Q: What does GGA-PBE give for In<sub>3</sub>AsSb<sub>2</sub> (space group I-4m2) (remark: without LO-TO splitting)?
A: The top zone-centre optical mode is 186 1/cm.

Q: What does PET-OMAD-S (machine-learned potential) give for PbTa2O6 (space group Pnma) (-0.8% uniaxial strain along [001])?
A: The strain energy is 0.406 meV per atom and the uniaxial normal stress (compression negative) is -1.230 GPa.

Q: What does DFT-LDA give for IrPdGe (space group P4/nmm)?
A: The V/N is 15.0 A^3/atom.

Q: What does PET-OMAD-S (machine-learned potential) give for HfMoN<sub>2</sub> (space group P-6m2) (under biaxial strain of +1.5% in the (0001) plane)?
A: The V/N is 10.7 A^3/atom.